TaO(OH)$_{2}$-OTaO(OH)$_{2}$ cluster model of Ta$_{2}$O$_{5}$ at the first transition state of tantalum–oxygen bond scission by HF$_{2}$⁻ in water, 1 further explicit water, etchant at 1 mol/L, a path on which the metal first binds the new group; at this point: Ta-F forms
functional: ωB97M-V/SMD//B3LYP-D4
Wiberg bond index (WBI) for the Ta-O bond to the departing group: 0.94
intrinsic atomic orbital (IAO) charge on the Ta center: 1.97 e
q$_{IAO}$(leaving O): -0.83 e
WBI(Ta–F, forming): 0.03